r2SCAN+rVV10 predicts that C20H34N2NiO4P2S4 (#2) has a conduction-band effective mass of 32.00 m₀. r²SCAN predicts that BaAu2Al3 (#12) has a CIELAB lightness L* of 81, an a* (CIELAB colour) of 2, a b* of 1 and a colour coordinate C* (CIELAB) of 3. r²SCAN gives Ce4CNH2 (#10) an electron occupation of the 5d subshell per cerium atom of 2.0, a centroid of the occupied Ce 5d PDOS (EF = 0) of -2.33 eV, an electron occupation of the 4f subshell per cerium atom of 1.1, a centroid of the occupied Ce 4f PDOS (EF = 0) of -0.62 eV, an electron occupation of the 2p subshell per carbon atom of 2.9 and a centroid of the occupied C 2p PDOS (EF = 0) of -2.03 eV. r²SCAN gives Ti5Ru4Ga (#123) a Ti 3d partial density of states at the Fermi level per eV per Ti atom of 0.60, a Ru 4d partial density of states at the Fermi level per eV per Ru atom of 0.14, a Ga 4s partial density of states at the Fermi level per eV per Ga atom of 0.006 and a Ga 4p partial density of states at the Fermi level per eV per Ga atom of 0.050. r²SCAN gives CaAg2GeF8 (#10) a VB1–VB2 splitting of 0.11 eV. r2SCAN with spin–orbit coupling predicts that indium tantalate (#65) has a band gap Eg including spin-orbit coupling (r2SCAN) of 3.05 eV. r2SCAN+rVV10 gives TlZnInS3 (#11) a formation energy of -0.72 eV per atom. r²SCAN gives 237Np Mössbauer spectroscopy of Cs2KNp3O12 (#166) an isomer shift at Np nuclei (NpAl2 standard) of -80 mm/s, a quadrupole coupling eQV_zz at the Np site of 217.69 mm/s, a zz component of the Np electric-field-gradient tensor in its principal axis system of 111 ×10²¹ V/m² and a neptunium electric field gradient (EFG) asymmetry parameter of 0.16.